According to DFT-r2SCAN, Ga on Al's site next to Y on Al's site in alpha-Al2O3 [R-3c] (in its lowest form at each charge) (remark: not checked against measurements) has a relaxation volume (charge +1, Fermi level at the valence band top) of 16.8 Å³ and a relaxation volume (charge +1, Fermi level at the conduction band bottom) of 24.8 Å³.

At the DD-r²SCAN level, the Al-Al pair ($\mathrm{Al_{C}}$–$\mathrm{Al_{C}}$) in diamond (carbon) (lowest formation energy configuration for each q) (remark: the pair may not be bound) shows a relaxation volume (charge -1, Fermi level at the valence band top) of 17.8 Å³, a relaxation volume (charge -1, Fermi level at the conduction band bottom) of 16.9 Å³, a slope of the formation energy with tensile biaxial strain in the (001) plane (charge -1, Fermi level at the valence band top, minimum over orientations) of -986 meV/%, a slope of the formation energy with tensile biaxial strain in the (001) plane (charge -1, Fermi level at the valence band top, maximum over orientations) of -820 meV/%, a slope of the formation energy with tensile strain under uniaxial stress along [110] (charge -1, Fermi level at the valence band top, minimum over orientations) of -510 meV/% and a slope of the formation energy with tensile strain under uniaxial stress along [110] (charge -1, Fermi level at the valence band top, maximum over orientations) of -302 meV/%.

At the DD-r²SCAN level, the S-N pair ($\mathrm{S_{O}}$–$\mathrm{N_{O}}$) in m-hafnium oxide (lowest formation energy configuration for each q) (remark: not checked against measurements) shows a relaxation volume (charge -1, Fermi level at the valence band top) of 6.3 Å³, a relaxation volume (charge -1, Fermi level at the conduction band bottom) of 5.1 Å³, a slope of the formation energy with tensile biaxial strain in the (001) plane (charge -1, Fermi level at the valence band top) of -342 meV/% and a slope of the formation energy with tensile strain under uniaxial stress along [100] (charge -1, Fermi level at the valence band top) of -71 meV/%.

At the DFT-HSE06 level, S on O's site next to a vacancy of O in β-Ga2O3 [C2/m] (in its lowest form at each charge) (remark: not checked against measurements) shows a relaxation volume (charge 0) of 6.9 Å³, a slope of the formation energy with tensile biaxial strain in the (001) plane (charge 0) of -2 meV/% and a slope of the formation energy with tensile strain under uniaxial stress along [100] (charge 0) of -28 meV/%.

At the DD-r²SCAN level, substitutional Os on the Ge site in tetragonal germanium dioxide (lowest formation energy configuration for each q) (remark: not checked against measurements) shows a relaxation volume (charge 0) of 5.3 Å³.

At the DFT-r2SCAN level, the vacancy-Te pair ($\mathrm{V_{Ga}}$–$\mathrm{Te_{P}}$) in GaP (gallium phosphide) (lowest formation energy configuration for each q) (remark: not checked against measurements) shows a relaxation volume (charge -1, Fermi level at the valence band top) of 0.8 Å³, a relaxation volume (charge -1, Fermi level at the conduction band bottom) of 3.9 Å³, a slope of the formation energy with tensile biaxial strain in the (001) plane (charge -1, Fermi level at the valence band top, minimum over orientations) of -14 meV/%, a slope of the formation energy with tensile biaxial strain in the (001) plane (charge -1, Fermi level at the valence band top, maximum over orientations) of -1 meV/%, a slope of the formation energy with tensile strain under uniaxial stress along [110] (charge -1, Fermi level at the valence band top, minimum over orientations) of -35 meV/% and a slope of the formation energy with tensile strain under uniaxial stress along [110] (charge -1, Fermi level at the valence band top, maximum over orientations) of 21 meV/%.

At the DFT-HSE06 level, the Ni-In pair ($\mathrm{Ni_{i}}$–$\mathrm{In_{Si}}$) in Si (silicon) (lowest formation energy configuration for each q) shows a relaxation volume (charge +1, Fermi level at the valence band top) of 17.3 Å³, a relaxation volume (charge +1, Fermi level at the conduction band bottom) of 14.5 Å³, a slope of the formation energy with tensile biaxial strain in the (001) plane (charge +1, Fermi level at the valence band top, minimum over orientations) of -175 meV/%, a slope of the formation energy with tensile biaxial strain in the (001) plane (charge +1, Fermi level at the valence band top, maximum over orientations) of -49 meV/%, a slope of the formation energy with tensile strain under uniaxial stress along [110] (charge +1, Fermi level at the valence band top, minimum over orientations) of -108 meV/% and a slope of the formation energy with tensile strain under uniaxial stress along [110] (charge +1, Fermi level at the valence band top, maximum over orientations) of 62 meV/%.

According to RPBE, the vacancy-Zr pair ($\mathrm{V_{Ni}}$–$\mathrm{Zr_{Ni}}$) in Ni (nickel) (at the energy minimum of the migration path) (remark: this method missed its lab check) has a relaxation volume of 4.9 Å³.

According to DFT-HSE06, the Zn-As pair ($\mathrm{Zn_{Ga}}$–$\mathrm{As_{Ga}}$) in GaAs (gallium arsenide) (lowest formation energy configuration for each q) has a relaxation volume (charge +1, Fermi level at the valence band top) of 3.8 Å³, a relaxation volume (charge +1, Fermi level at the conduction band bottom) of 22.5 Å³, a slope of the formation energy with tensile biaxial strain in the (001) plane (charge +1, Fermi level at the valence band top, minimum over orientations) of -21 meV/%, a slope of the formation energy with tensile biaxial strain in the (001) plane (charge +1, Fermi level at the valence band top, maximum over orientations) of -19 meV/%, a slope of the formation energy with tensile strain under uniaxial stress along [110] (charge +1, Fermi level at the valence band top, minimum over orientations) of -10 meV/% and a slope of the formation energy with tensile strain under uniaxial stress along [110] (charge +1, Fermi level at the valence band top, maximum over orientations) of -9 meV/%.

According to DFT-r2SCAN, F on O's site next to Y on Hf's site in HfZrO4 [Pc] (an ordered alloy, in its lowest form at each charge) (remark: not checked against measurements) has a relaxation volume (charge -2, Fermi level at the valence band top) of 11.7 Å³, a relaxation volume (charge -2, Fermi level at the conduction band bottom) of 7.6 Å³, a slope of the formation energy with tensile biaxial strain in the (001) plane (charge -2, Fermi level at the valence band top) of -110 meV/% and a slope of the formation energy with tensile strain under uniaxial stress along [100] (charge -2, Fermi level at the valence band top) of 16 meV/%.

At the DFT-r2SCAN level, a substitutional Be impurity in Ge (germanium) (lowest formation energy configuration for each q) shows a relaxation volume (charge -2, Fermi level at the valence band top) of -10.1 Å³, a relaxation volume (charge -2, Fermi level at the conduction band bottom) of -25.0 Å³, a slope of the formation energy with tensile biaxial strain in the (001) plane (charge -2, Fermi level at the valence band top) of 59 meV/% and a slope of the formation energy with tensile strain under uniaxial stress along [110] (charge -2, Fermi level at the valence band top) of 29 meV/%.

At the DFT-HSE06 level, Be on Ga's site next to Fe on Ga's site in wurtzite GaN [P63mc] (in its lowest form at each charge) (remark: not checked against measurements) shows a relaxation volume (charge 0) of -4.0 Å³, a slope of the formation energy with tensile biaxial strain in the (001) plane (charge 0) of 46 meV/%, a slope of the formation energy with tensile strain under uniaxial stress along [100] (charge 0, minimum over orientations) of 5 meV/% and a slope of the formation energy with tensile strain under uniaxial stress along [100] (charge 0, maximum over orientations) of 37 meV/%.

At the DFT-r2SCAN level, the Sc-Sc pair ($\mathrm{Sc_{Mg}}$–$\mathrm{Sc_{Mg}}$) in MgO (magnesium oxide) (lowest formation energy configuration for each q) (remark: not checked against measurements) shows a relaxation volume (charge 0) of 11.0 Å³.

At the DD-r²SCAN level, P on Si's site next to vanadium (V, which isn't a vacancy) on Si's site in 4H-SiC [P63mc] (in its lowest form at each charge) (remark: not checked against measurements) shows a relaxation volume (charge +1, Fermi level at the valence band top) of 1.1 Å³, a relaxation volume (charge +1, Fermi level at the conduction band bottom) of 1.6 Å³, a slope of the formation energy with tensile biaxial strain in the (001) plane (charge +1, Fermi level at the valence band top) of -99 meV/%, a slope of the formation energy with tensile strain under uniaxial stress along [100] (charge +1, Fermi level at the valence band top, minimum over orientations) of -63 meV/% and a slope of the formation energy with tensile strain under uniaxial stress along [100] (charge +1, Fermi level at the valence band top, maximum over orientations) of -24 meV/%.

At the DD-r²SCAN level, the vacancy-O pair ($\mathrm{V_{F}}$–$\mathrm{O_{F}}$) in alpha-calcium fluoride (lowest formation energy configuration for each q) (remark: not checked against measurements) shows a relaxation volume (charge 0) of 1.3 Å³, a slope of the formation energy with tensile biaxial strain in the (001) plane (charge 0, minimum over orientations) of -27 meV/%, a slope of the formation energy with tensile biaxial strain in the (001) plane (charge 0, maximum over orientations) of -3 meV/%, a slope of the formation energy with tensile strain under uniaxial stress along [110] (charge 0, minimum over orientations) of -7 meV/% and a slope of the formation energy with tensile strain under uniaxial stress along [110] (charge 0, maximum over orientations) of -1 meV/%.